{"formula": "TlScHf2S6", "sg": "No. 162", "case": "neutral sulfur vacancy, S-rich regime", "xc": "r²SCAN", "formation enthalpy [eV]": 4.2}
{"formula": "Li12Ag36Po5Te2", "sg": "P-3", "case": "neutral Li vacancy, Li-rich", "xc": "r²SCAN", "formation enthalpy [eV]": 1.4}
{"formula": "Ca3N2", "sg": "No. 12", "case": "neutral nitrogen vacancy, N-rich regime", "xc": "r²SCAN", "formation enthalpy [eV]": 3.3}
{"formula": "LaIr2O6", "sg": "No. 162", "case": "neutral oxygen vacancy, O-rich regime", "xc": "r²SCAN", "formation enthalpy [eV]": 3.2}
{"formula": "Zr2TeO6", "sg": "P21/c", "case": "neutral O vacancy, O-rich", "xc": "r²SCAN", "formation enthalpy [eV]": 2.9}
{"formula": "Ba5BiO7", "sg": "C2/m", "case": "neutral Ba vacancy, Ba-rich", "xc": "r²SCAN+rVV10", "formation enthalpy [eV]": 4.0}
{"formula": "Sr4As2Te", "sg": "No. 122", "case": "neutral tellurium vacancy, Te-rich regime", "xc": "r²SCAN+rVV10", "formation enthalpy [eV]": 4.4}
{"formula": "WFeIr2", "sg": "No. 63", "case": "neutral iridium vacancy, Ir-rich regime", "xc": "r²SCAN", "formation enthalpy [eV]": 2.9}
{"formula": "Ag3SnGe4P6", "sg": "No. 121", "case": "neutral silver vacancy, Ag-rich regime", "xc": "r²SCAN", "formation enthalpy [eV]": 1.1}
{"formula": "SrLa2Al3O9", "sg": "No. 123", "case": "neutral oxygen vacancy, O-rich regime", "xc": "r²SCAN", "formation enthalpy [eV]": 0.0}
{"formula": "Mg2RhCuSb2", "sg": "No. 115", "case": "neutral copper vacancy, Cu-rich regime", "xc": "r²SCAN", "formation enthalpy [eV]": 0.4}
{"formula": "HfTa7Pt8Ga8", "sg": "No. 216", "case": "neutral gallium vacancy, Ga-rich regime", "xc": "r²SCAN", "formation enthalpy [eV]": 2.3}
{"formula": "Ag3Ge5As4P2", "sg": "No. 121", "case": "neutral silver vacancy, Ag-rich regime", "xc": "r²SCAN", "formation enthalpy [eV]": 0.8}
{"formula": "RaTaO3", "sg": "No. 221", "case": "neutral oxygen vacancy, O-rich regime", "xc": "r²SCAN", "formation enthalpy [eV]": 7.0}
{"formula": "RuP3O9", "sg": "No. 2", "case": "neutral oxygen vacancy, O-rich regime", "xc": "r²SCAN", "formation enthalpy [eV]": 3.4}
{"formula": "Cs5LaBi4Te10", "sg": "No. 63", "case": "neutral tellurium vacancy, Te-rich regime", "xc": "r²SCAN+rVV10", "formation enthalpy [eV]": 2.4}
{"formula": "La3Al2Se7", "sg": "No. 143", "case": "neutral selenium vacancy, Se-rich regime", "xc": "r²SCAN+rVV10", "formation enthalpy [eV]": 3.1}
{"formula": "Rb2Ni2C6O15", "sg": "No. 167", "case": "neutral oxygen vacancy, O-rich regime", "xc": "r²SCAN+U", "formation enthalpy [eV]": 3.0}
{"formula": "BaIrIn6", "sg": "P4/mmm", "case": "neutral Ba vacancy, Ba-rich", "xc": "r²SCAN", "formation enthalpy [eV]": 3.0}
{"formula": "Cs3SbO4", "sg": "Pnma", "case": "neutral O vacancy, O-rich", "xc": "r²SCAN+rVV10", "formation enthalpy [eV]": 2.4}
{"formula": "KPdSe", "sg": "P21/c", "case": "neutral Se vacancy, Se-rich", "xc": "r²SCAN", "formation enthalpy [eV]": 3.3}
{"formula": "NiHf(BO3)2", "sg": "No. 148", "case": "neutral oxygen vacancy, O-rich regime", "xc": "r²SCAN", "formation enthalpy [eV]": 6.6}
{"formula": "MgInBO4 warwickite", "case": "neutral oxygen vacancy, O-rich regime", "xc": "r²SCAN", "formation enthalpy [eV]": 4.9}
{"formula": "Ba5In3HfTa3O18", "sg": "No. 12", "case": "neutral indium vacancy, In-rich regime", "xc": "r²SCAN", "formation enthalpy [eV]": 0.5}
{"formula": "Pd3Se", "sg": "No. 63", "case": "neutral selenium vacancy, Se-rich regime", "xc": "r²SCAN", "formation enthalpy [eV]": 2.8}
{"formula": "Gd12Ga4O23", "sg": "No. 6", "case": "neutral gallium vacancy, Ga-rich regime", "xc": "r²SCAN", "formation enthalpy [eV]": 2.5}
{"formula": "MgAl2V3O8", "sg": "R-3m", "case": "neutral O vacancy, O-rich", "xc": "r²SCAN", "formation enthalpy [eV]": 6.3}
{"formula": "Zn22Be3S24", "sg": "No. 1", "case": "neutral zinc vacancy, Zn-rich regime", "xc": "r²SCAN", "formation enthalpy [eV]": 0.2}
{"formula": "ScVO3", "sg": "No. 148", "case": "neutral scandium vacancy, Sc-rich regime", "xc": "r²SCAN", "formation enthalpy [eV]": 5.8}
{"formula": "orthorhombic perovskite LaVO3", "case": "neutral oxygen vacancy, O-rich regime", "xc": "r²SCAN", "formation enthalpy [eV]": 6.0}
{"formula": "Cu2CdGeTe2Se2", "sg": "C2", "case": "neutral Cd vacancy, Cd-rich", "xc": "r²SCAN+rVV10", "formation enthalpy [eV]": 1.3}
{"formula": "RbK4Ba3Bi4Hf4O24", "sg": "No. 215", "case": "neutral oxygen vacancy, O-rich regime", "xc": "r²SCAN", "formation enthalpy [eV]": 0.3}